First-principles data

| formula | space group | system | theory | remark | result |
|---|---|---|---|---|---|
| one Bi atom on free-standing monolayer 1H-MoTe2 with one Te vacancy in the upper face | - | - | RPBE on r2SCAN+rVV10 geometries | the same calculation in r2SCAN+rVV10 missed its lab check | binding energy (at its deepest site, against the free atom, positive if bound) 2.72 eV; energy relative to the free atom (at the transition state for passing through) 2.62 eV; energy relative to an adatom on the pristine sheet (at its deepest site) -2.72 eV; energy relative to an adatom on the pristine sheet (at the transition state for passing through) 2.63 eV |
| single In atom on free-standing graphene with an N-doped divacancy (4 rim C atoms replaced by N) | - | - | r2SCAN+rVV10 | this method missed its lab check | binding energy (at its deepest site, against the free atom, positive if bound) 4.07 eV; energy relative to the free atom (at the transition state for passing through) -2.83 eV; energy relative to bulk In (at its deepest site) -1.43 eV; energy relative to bulk In (at the transition state for passing through) -0.19 eV; energy relative to an adatom on the pristine sheet (at its deepest site) -3.13 eV; energy relative to an adatom on the pristine sheet (at the transition state for passing through) -1.89 eV |
| V adatom on free-standing 1L 1H-MoS2 with a MoS6 nanopore (one Mo and all six S bonded to it absent) | - | - | r2SCAN+rVV10 | this method missed its lab check; the empty opening is metastable; a lower state that displaces an atom of the sheet isn't counted | binding energy (at its deepest site, against the free atom, positive if bound) 6.24 eV; energy relative to bulk V (at its deepest site) -1.33 eV; energy relative to an adatom on the pristine sheet (at its deepest site) -3.80 eV |
| one Au atom on substrate-free graphene with a complex of one C vacancy and 3 N substitutionals on its rim sites | - | - | rev-vdW-DF2 on r2SCAN+rVV10 geometries | the same calculation in r2SCAN+rVV10 missed its lab check | binding energy (at its deepest site, against the free atom, positive if bound) 1.46 eV; energy relative to the free atom (at the transition state for passing through) 1.94 eV; energy relative to an adatom on the pristine sheet (at its deepest site) -1.09 eV; energy relative to an adatom on the pristine sheet (at the transition state for passing through) 2.31 eV |
| single K atom on freestanding 1H-MoS2 monolayer with an S divacancy formed by removing the top and bottom S atoms of one column | - | - | rev-vdW-DF2 on r2SCAN+rVV10 geometries | the same calculation in r2SCAN+rVV10 missed its lab check | binding energy (at its deepest site, against the free atom, positive if bound) 2.60 eV; energy relative to the free atom (at the transition state for passing through) 4.99 eV; energy relative to an adatom on the pristine sheet (at its deepest site) -0.98 eV; energy relative to an adatom on the pristine sheet (at the transition state for passing through) 6.60 eV |
| Cu | Fm-3m | Ti-H pair (Ti on Cu's site and interstitial H), 108-site supercell, 3.15 Å apart, sharing 3 host neighbours, H beside 6 Cu | PBEsol on rescaled r2SCAN geometries | not checked against measurements | binding energy (positive if they attract) -0.098 eV |
| free-standing h-BN monolayer with one hexagonal ring removed and its 6 rim atoms each terminated with one H, plus one Ca adatom | - | - | rev-vdW-DF2 on r2SCAN+rVV10 geometries | the same calculation in r2SCAN+rVV10 missed its lab check | binding energy (at its deepest site, against the free atom, positive if bound) 0.21 eV; energy relative to the free atom (at the transition state for passing through) 1.27 eV; energy relative to an adatom on the pristine sheet (at its deepest site) 0.00 eV; energy relative to an adatom on the pristine sheet (at the transition state for passing through) 1.47 eV |
| one Zn atom on free-standing monolayer 1T-SnS2 with one S vacancy in the upper face | - | - | HSE06+rVV10 on r2SCAN+rVV10 geometries | the same calculation in r2SCAN+rVV10 missed its lab check; a lower state that displaces an atom of the sheet isn't counted | binding energy (at its deepest site, against the free atom, positive if bound) 2.01 eV; energy relative to an adatom on the pristine sheet (at its deepest site) -1.00 eV |
| single Ta adatom on a free-standing pristine 1H-WSe2 monolayer | - | - | r2SCAN+rVV10 | this method missed its lab check; a lower state that displaces an atom of the sheet isn't counted | binding energy (at its deepest site, against the free atom, positive if bound) 2.63 eV; energy relative to bulk Ta (at its deepest site) 5.67 eV |
| one K atom on free-standing monolayer 1H-WS2 with two neighbouring S vacancies in the upper face | - | - | RPBE on r2SCAN+rVV10 geometries | the same calculation in r2SCAN+rVV10 missed its lab check | binding energy (at its deepest site, against the free atom, positive if bound) 2.16 eV; energy relative to the free atom (at the transition state for passing through) 8.22 eV; energy relative to an adatom on the pristine sheet (at its deepest site) -1.41 eV; energy relative to an adatom on the pristine sheet (at the transition state for passing through) 8.97 eV |
| one In atom on free-standing pristine monolayer 1T-TiS2 | - | - | r2SCAN+rVV10 | this method missed its lab check | binding energy (at its deepest site, against the free atom, positive if bound) 2.97 eV; energy relative to the free atom (at the transition state for passing through) 1.45 eV; energy relative to bulk In (at its deepest site) -0.32 eV; energy relative to bulk In (at the transition state for passing through) 4.10 eV |
| Mo | Im-3m | Al-F pair (Al on Mo's site and F off-centre on a vacant Mo site), 108-site supercell, 1.99 Å apart, on lattice sites 2.73 Å apart, sharing 1 host neighbour, F beside 3 Mo | r²SCAN | this method missed its lab check on indium's pairs in Cu and Ag; may include binding to the vacancy beside F; may not be converged with the k-mesh | binding energy (positive if they attract) 0.155 eV |
| one Ir atom on a defect-free, freestanding hexagonal SiO2 bilayer | - | - | RPBE on r2SCAN+rVV10 geometries | the same calculation in r2SCAN+rVV10 missed its lab check | binding energy (at its deepest site, against the free atom, positive if bound) 0.60 eV |
| single Pd atom on unsupported 1H-phase WSe2 monolayer with a pore left by removing one W and its full shell of six Se | - | - | rev-vdW-DF2 on r2SCAN+rVV10 geometries | the same calculation in r2SCAN+rVV10 missed its lab check; the empty opening is metastable | binding energy (at its deepest site, against the free atom, positive if bound) 4.96 eV; energy relative to the free atom (at the transition state for passing through) -4.85 eV; energy relative to an adatom on the pristine sheet (at its deepest site) -3.00 eV; energy relative to an adatom on the pristine sheet (at the transition state for passing through) -2.90 eV |
| single Cd atom on freestanding 1H-TaS2 monolayer with an S divacancy formed by removing the top and bottom S atoms of one column | - | - | r2SCAN+rVV10 on rev-vdW-DF2 geometries | this method missed its lab check; noisy, as this method makes the sheet falsely magnetic | binding energy (at its deepest site, against the free atom, positive if bound) 1.75 eV; energy relative to the free atom (at the transition state for passing through) 0.56 eV; energy relative to an adatom on the pristine sheet (at its deepest site) -1.13 eV; energy relative to an adatom on the pristine sheet (at the transition state for passing through) 1.18 eV |
| single Ir atom adsorbed on a free-standing 1H-MoS2 monolayer containing one substitutional Nb at one Mo site | - | - | rev-vdW-DF2 on r2SCAN+rVV10 geometries | the same calculation in r2SCAN+rVV10 missed its lab check | binding energy (at its deepest site, against the free atom, positive if bound) 4.22 eV; energy relative to the free atom (at the transition state for passing through) -1.24 eV; energy relative to an adatom on the pristine sheet (at its deepest site) -0.76 eV; energy relative to an adatom on the pristine sheet (at the transition state for passing through) 2.22 eV |
| one Ni atom on free-standing monolayer GaS with one S vacancy in the upper face | - | - | HSE06+rVV10 on r2SCAN+rVV10 geometries | the same calculation in r2SCAN+rVV10 missed its lab check | binding energy (at its deepest site, against the free atom, positive if bound) 4.47 eV; energy relative to the free atom (at the transition state for passing through) -1.61 eV |
| Au adatom on a free-standing 1H-WSe2 monolayer containing a single top-layer Se vacancy | - | - | r2SCAN+rVV10 | this method missed its lab check | binding energy (at its deepest site, against the free atom, positive if bound) 3.20 eV; energy relative to the free atom (at the transition state for passing through) 2.47 eV; energy relative to bulk Au (at its deepest site) 0.62 eV; energy relative to bulk Au (at the transition state for passing through) 6.28 eV; energy relative to an adatom on the pristine sheet (at its deepest site) -2.25 eV; energy relative to an adatom on the pristine sheet (at the transition state for passing through) 3.42 eV |
| one Na atom on free-standing pristine monolayer h-BN, at 4% biaxial tension | - | - | HSE06+rVV10 on r2SCAN+rVV10 geometries | the same calculation in r2SCAN+rVV10 missed its lab check | binding energy (at its deepest site, against the free atom, positive if bound) 0.14 eV; energy relative to the free atom (at the transition state for passing through) 8.26 eV |
| K (single atom) / free-standing pristine 1L 1T-HfS2 | - | - | rev-vdW-DF2 on r2SCAN+rVV10 geometries | the same calculation in r2SCAN+rVV10 missed its lab check | binding energy (at its deepest site, against the free atom, positive if bound) 2.65 eV |
| one Bi atom on free-standing monolayer h-BN with a divacancy | - | - | rev-vdW-DF2 on r2SCAN+rVV10 geometries | the same calculation in r2SCAN+rVV10 missed its lab check | binding energy (at its deepest site, against the free atom, positive if bound) 5.06 eV; energy relative to the free atom (at the transition state for passing through) -2.43 eV; energy relative to an adatom on the pristine sheet (at its deepest site) -4.88 eV; energy relative to an adatom on the pristine sheet (at the transition state for passing through) -2.25 eV |
| one Bi atom on substrate-free graphene with a complex of one C vacancy and 3 N substitutionals on its rim sites | - | - | RPBE on r2SCAN+rVV10 geometries | the same calculation in r2SCAN+rVV10 missed its lab check | binding energy (at its deepest site, against the free atom, positive if bound) 1.32 eV; energy relative to the free atom (at the transition state for passing through) 3.95 eV; energy relative to an adatom on the pristine sheet (at its deepest site) -1.44 eV; energy relative to an adatom on the pristine sheet (at the transition state for passing through) 3.84 eV |
| one Zn atom on suspended single-layer 1H-MoS2 with a pair of neighbouring V_S in the upper face | - | - | rev-vdW-DF2 on r2SCAN+rVV10 geometries | the same calculation in r2SCAN+rVV10 missed its lab check | binding energy (at its deepest site, against the free atom, positive if bound) 0.52 eV; energy relative to the free atom (at the transition state for passing through) 3.00 eV; energy relative to an adatom on the pristine sheet (at its deepest site) -0.37 eV; energy relative to an adatom on the pristine sheet (at the transition state for passing through) 3.15 eV |
| one W atom on free-standing monolayer 1H-WS2 with O in place of one S of the upper face | - | - | r2SCAN+rVV10 | this method missed its lab check; a lower state that displaces an atom of the sheet isn't counted | binding energy (at its deepest site, against the free atom, positive if bound) 3.31 eV; energy relative to bulk W (at its deepest site) 5.05 eV; energy relative to an adatom on the pristine sheet (at its deepest site) -1.89 eV |
| one Nb atom on defect-free freestanding single-layer GaSe | - | - | r2SCAN+rVV10 | this method missed its lab check | binding energy (at its deepest site, against the free atom, positive if bound) 3.67 eV; energy relative to bulk Nb (at its deepest site) 3.09 eV |
| Al | #225 | F-H complex (off-center substitutional F at the Al site, interstitial H), 2.15 Å pair in a 108-site cell, first shells of 3 Al for F and 3 Al for H, 1 host atom common to both | PBEsol on rescaled r2SCAN geometries | not checked against measurements; takes r2SCAN's k-mesh correction, which is too large for this functional; may include binding to the vacancy beside F; the interaction reaches far, so further shells and periodic images may matter | binding energy (positive if they attract) 0.252 eV |
| single Mn atom on freestanding 1H-WS2 monolayer with an S divacancy formed by removing the top and bottom S atoms of one column | - | - | r2SCAN+rVV10 | this method missed its lab check | binding energy (at its deepest site, against the free atom, positive if bound) 2.85 eV; energy relative to the free atom (at the transition state for passing through) 1.31 eV; energy relative to bulk Mn (at its deepest site) 0.61 eV; energy relative to bulk Mn (at the transition state for passing through) 4.77 eV; energy relative to an adatom on the pristine sheet (at its deepest site) -2.22 eV; energy relative to an adatom on the pristine sheet (at the transition state for passing through) 1.94 eV |
| free-standing monolayer h-BN with a four-atom hole (one N and its three neighbours) whose 6 rim atoms each carry one H, plus one adsorbed Hf atom | - | - | r2SCAN+rVV10 | this method missed its lab check; a lower state that displaces an atom of the sheet isn't counted | binding energy (at its deepest site, against the free atom, positive if bound) 0.97 eV; energy relative to bulk Hf (at its deepest site) 5.71 eV; energy relative to an adatom on the pristine sheet (at its deepest site) -0.11 eV |
| single Sr atom on a pristine graphene monolayer without a substrate | - | - | HSE06+rVV10 on r2SCAN+rVV10 geometries | the same calculation in r2SCAN+rVV10 missed its lab check; may not be converged | binding energy (at its deepest site, against the free atom, positive if bound) 1.01 eV; energy relative to the free atom (at the transition state for passing through) 12.81 eV |
| Mn adatom on free-standing 1H-MoSe2 monolayer with a MoSe_3 vacancy cut from the upper face, one Mo removed with three of its Se neighbours | - | - | HSE06+rVV10 on r2SCAN+rVV10 geometries | the same calculation in r2SCAN+rVV10 missed its lab check | binding energy (at its deepest site, against the free atom, positive if bound) 3.78 eV; energy relative to an adatom on the pristine sheet (at its deepest site) -3.10 eV |
| one Co atom on a free-standing octahedral (1T) HfS2 monolayer missing one S atom from the upper face and a nearest S atom from the lower face | - | - | rev-vdW-DF2 on r2SCAN+rVV10 geometries | the same calculation in r2SCAN+rVV10 missed its lab check; may not be converged | binding energy (at its deepest site, against the free atom, positive if bound) 5.26 eV; energy relative to the free atom (at the transition state for passing through) -3.62 eV; energy relative to an adatom on the pristine sheet (at its deepest site) -1.28 eV; energy relative to an adatom on the pristine sheet (at the transition state for passing through) 0.36 eV |
| one Pt atom on free-standing pristine monolayer h-BN, at 4% biaxial tension | - | - | rev-vdW-DF2 on r2SCAN+rVV10 geometries | the same calculation in r2SCAN+rVV10 missed its lab check | binding energy (at its deepest site, against the free atom, positive if bound) 2.06 eV; energy relative to the free atom (at the transition state for passing through) 2.67 eV |